Calculated properties

NaAu3ZrSe2S2 (Cmm2) by r2SCAN meta-GGA → hole mass (harmonic mean over directions) 0.525 m_e, median energy of the optical transitions 4.068 eV
rock-salt RbF (Fm-3m, No. 225), uniaxial [001] strain of +2%, laterally clamped by vdW-DF-C09 (remark: doubtful) → hole mass (harmonic mean over directions) 2.683 m_e
Tl$_2$CdZnF$_6$ (Fm-3m, No. 225) by HLE16 (remark: doubtful) → hole mass (harmonic mean over directions) 2.847 m_e
Sc5InN6 (P2/m) by r2SCAN meta-GGA → hole mass (harmonic mean over directions) 0.473 m_e
C2H6N10O2 (P-1), at 3 GPa by HSE06+D3 (remark: doubtful: two programs disagree under rVV10) → hole mass (harmonic mean over directions) 3.024 m_e
CaZrP$_2$O$_8$ (C2/m, No. 12) by DFT-LDA (remark: doubtful) → hole mass (harmonic mean over directions) 3.304 m_e
Zn$_6$S$_2$Se$_3$Te (Pm, No. 6) by DFT (PBEsol) → hole mass (harmonic mean over directions) 0.277 m_e
Y$_2$O$_2$Te (I4/mmm, No. 139), biaxial ε$_∥$ = +2%, (110) plane by r2SCAN meta-GGA → hole mass (harmonic mean over directions) 0.445 m_e, energy relative to the unstrained cell 8.127 meV/atom, mean in-plane stress, positive in tension 3.286 GPa